DFT results

[r2SCAN] an extra Ir atom in amorphous InGaZnO4, charge +3, mean over cells' lowest sites (remark: this method missed its lab check; a learned potential made the glass; charge or spin leaves the guest in some cells): shortest interatomic distance from Ir = 2.00 Å
[r2SCAN-D4/SMD//B3LYP-D4 with no outer waters] [Hf(OH)4(H2O)2](aq) + C6H15NO3 ⇌ [Hf(C6H12NO3)(OH)(H2O)2](aq) + 3 H2O, ligand, in any protonation state: triethanolamine (remark: not checked against measurements, and ωB97M-V/SMD's mean absolute error on binding constants is 9.3 log units): logarithm of the equilibrium constant (log_10 K) at 25 °C = 8.3
[ωB97M-V//r2SCAN+rVV10] chlorinated (-111)-oriented slab of monoclinic HfO2 with 9.2 × 10¹⁴ chlorine atoms per cm², ligand transfer Cl* + CF3COOH → CF3COO* + HCl, which hands CF3COO to a top Hf atom (originally bonded to 4 O and 3 Cl), 1.31 nm² slab cell (remark: r2SCAN+rVV10 missed its lab check on barriers; a far lower form of the product probably exists; a lower path may exist; includes the strain of a crowded layer): reverse activation barrier relative to the adsorbed products = 1.34 eV
[PBEsol] clean 2×1-reconstructed Si(001) surface, band of the symmetric Ge-H stretch of GeH2 bonded to two Ge (one mode per cell) at the reacting site after the step Ge2H6(g) → Ge2H5* + H* (at the two atoms of one dimer (bare Ge and bare Ge)), 2.4 nm² per periodic cell (remark: the product may have lower forms): harmonic frequency = 2041 cm⁻¹